Computed values

DFT-HSE06 gives the (1 1 0) WHfBaN₄ surface [P2₁/m] (7.9 Å film) a calculated minimum direct band gap of 2.929 eV.

HSE06@PBE gives the (001) surface of theta-Al2O3 [C2/m] (10.9 Å film) a calculated minimum direct band gap of 4.700 eV. In the lab, bulk Al2O3 (α, R-3c) shows a band gap of 8.8 eV (300 K).

DFT-r2SCAN predicts that the (0 1 0) AlIn₂Sb₃ surface [Imm2] (20.3 Å film) has a calculated minimum direct band gap of 0.982 eV.

HISS gives the (0 1 0) RbGeF₂Cl surface [P2₁/m] (12.0 Å film) a calculated minimum direct band gap of 5.145 eV.

HSEsol predicts that the (010) surface of TaSiC2 [Cm] (6.5 Å film) (remark: doubtful) has a calculated minimum direct band gap of 0.533 eV.

DFT-r2SCAN gives Al₄InAs₄Sb [R3m] a calculated minimum direct band gap of 1.045 eV.

DFT-HSE06 gives the (112̄0) Ra₂AsI surface [R3̄m] (4.9 Å film) a calculated minimum direct band gap of 1.529 eV.

DFT (LDA) gives the (110) surface of Pb4SnTe5 [I4/mmm] (9.6 Å film) a calculated minimum direct band gap of 0.637 eV. Experimentally, Pb0.8Sn0.2Te (alloy, Fm-3m) has a band gap of 0.21 eV (300 K, p-type, near-surface region, from extrapolation of capacitance curve, electrolyte capacitance-voltage).

DFT-HSE06 predicts that Fr₅Br₂I₃ [C2/m] has a calculated minimum direct band gap of 4.475 eV.

DFT-HSE06 gives CuBaSbSe₃ [P2₁/m] a calculated minimum direct band gap of 1.363 eV.

HSEsol+SOC predicts that SiGe [Pmma] has a calculated minimum direct band gap of 0.973 eV.

r2SCAN+D3(BJ) gives AlScO₃ perovskite [Pnma] a calculated minimum direct band gap of 5.396 eV.